Calculated properties

| compound | space group | functional | remark | result | experimental value |
|---|---|---|---|---|---|
| monoclinic GaSrS3 | C2 | r2SCAN meta-GGA | - | calculated E_g (direct) 1.87 eV | - |
| cubic ordered GaAs0.25P0.75 | P-43m | HSE06 hybrid DFT | - | calculated bandgap 1.95 eV | GaAs0.25P0.75 (alloy, F-43m): band gap = 2.12 eV (300 K, indirect, single-crystal epitaxial film, optical measurement) |
| orthorhombic Mn2ZnS3 | Cmc21 | r2SCAN meta-GGA | - | K_0 66 GPa | - |
| hexagonal RuFe | P63/mmc | DFT (PBEsol) | - | cell volume per atom 12.0 Å3/atom | - |
| cubic Cr3NiO6 | Ia-3 | r²SCAN+U | - | ΔE_f -2.00 eV atom⁻¹ | - |
| LiPN2 | Pna21 | AFQMC on cohesion (against r²SCAN) | - | ΔE_coh (AFQMC − DFT) 0.06 eV atom⁻¹ | - |
| rhombohedral Nb3K2SbO11 | R-3c | r2SCAN meta-GGA | - | ΔE_f -2.57 eV atom⁻¹ | - |
| tetragonal molybdenum tetrafluoride | I4/mmm | r²SCAN+U+rVV10 | - | max. atomic moment 1.03 μB; μ_0M 0.00 T; energy by which FM order is favored over the best competing order -34.9 meV per magnetic atom | - |
| V2MoO7 | P-1 | r²SCAN+U+rVV10 | - | ΔE_f -2.22 eV atom⁻¹ | - |
| rhombohedral Al3Pt2V | R-3m | r2SCAN meta-GGA | the magnetic order is undecided | magnetic moment per atom 0.15 Bohr magnetons per atom | - |
| tetragonal HfCu4O4 | I41/a | r2SCAN meta-GGA | - | magnetic moment per atom 0.00 Bohr magnetons per atom | - |
| triclinic TaFe3Se5 | P-1 | r²SCAN+rVV10 | - | crystallographic density D_x 6.39 g cm⁻³; energy above the convex hull of competing phases 24 meV atom⁻¹; atomisation energy per atom 4.61 eV atom⁻¹; D(E_F) 0.15 per eV per atom | - |